DFT results

Compound  Symmetry  Functional  Result
CsNO3  R32  r²SCAN  electron band mass 1.73 m_e
hexagonal titanium tin carbide (TiSn2C3)  P6_3mc  r²SCAN  cell volume per atom 15.1 Å³ per atom
Au2Ni2SnSb  I4mm  r²SCAN  wavenumber of the lowest-lying optical phonon at the Brillouin zone centre (negative if imaginary) 49.78 cm-1
orthorhombic La-Zn-Al compound LaZnAl  Imm2  DFT-LDA  cell volume per atom 21.6 Å³ per atom